When a platinum substitutional on gallium in beta-Ga2O3 in C2/m (charge 0, spin 1/2, on the Ga site with 6 O at a mean 2.00 Å, about C1 symmetry, nucleus: Ga with 6 O at 1.93 to 2.13 Å, 3.13 Å from the atom with the most spin) is calculated with DD-PBE0 on HSE06 geometries, the nuclear quadrupole coupling constant (NQCC) of gallium-69 is 16.4 MHz and the Voronoi spin population of the atom is -0.001 electrons. We ran HSE06 on the complex formed by a sulfur substitutional on nitrogen and a missing gallium atom in GaN (charge +1, spin 3/2, about C3v symmetry, nucleus: Ga with 4 N at 1.94 to 1.98 Å, 4.95 Å from the atom with the most spin) (remark: the ground state is unsure) and found that its nuclear quadrupole coupling constant (NQCC) of gallium-69 is 9.13 MHz, its EFG asymmetry parameter η is 0.00 and its Voronoi spin population of the atom is 0.000 electrons.